DFT results

When Cu at the coherent Rh(111)/Ru(0001) interface (most stable site, one solute atom per 0.75 nm², matched at 1:1 surface cells, rotated by 0°, Ru strained by -0.6% and -0.6%) is calculated with r2SCAN meta-GGA (remark: an idealized interface, with no sites tried inside the Ru), the shortest Cu-Rh distance from the solute is 2.68 Å, the Bader charge of the Cu solute is 0.23 e and the Voronoi volume of the Cu solute is 13.7 Å³.